First-principles data

compound; space group; system; method; remark; result
rutile germania; P4_2/mnm; Y-for-Ge substitution (Y_Ge), M_tot = 1 μ_B at q = 0, M_tot = 0 μ_B at q = -1; HISS; such values missed their lab check; "vertical PL energy, conduction band electron captured by the defect at q = 0 2.53 eV; vertical photoionisation energy for hole release from charge state 0 2.51 eV"
monoclinic gallium(III) oxide; -; Cl–Li complex (Cl_O–Li_Ga), charge +1, spin 1, on the Ga site with 4 O at a mean 1.84 Å and the O site with 3 Ga at a mean 1.91 Å, about Cs symmetry, nucleus: Ga with 4 O at 1.83 to 1.86 Å, 3.19 Å from the atom with the most spin, mean of 2 alike; DD-PBE0 on HSE06 geometries; the isotropic part lacks core polarization; "A_iso(⁶⁹Ga) -10.2 MHz; dipolar hyperfine coupling T(⁶⁹Ga) (A∥ = A_iso + 2T) 0.31 MHz"